Simulation summary

1. Mg3ZnY2Si4 [Fmmm]: LDA (remark: doubtful: the cell and its end members may not have kept one structure) enthalpy of mixing ΔH_mix from the P4/mmm end members Mg2YSi2 and Zn2YSi2 2.854 meV per atom
2. MgZnYSi2 [Pmmm]: r2SCAN (remark: doubtful: the cell and its end members may not have kept one structure) enthalpy of mixing ΔH_mix from the P4/mmm end members Mg2YSi2 and Zn2YSi2 -15.05 meV per atom